PET-OMAD-S (machine-learned potential) predicts that the (11-20) surface of LiZnSb in P63mc (6.5 Å film) has a surface energy σ of 0.5 J/m2.
LAK gives the (110) surface of zinc-blende GaP in F-43m (11.7 Å film) (remark: doubtful: it includes the strain energy of another functional's geometry) a surface energy σ of 0.9 J/m2. Experimentally, it has a surface energy of 0.94 J/m² ((110) face, fracture energy, fracture experiments).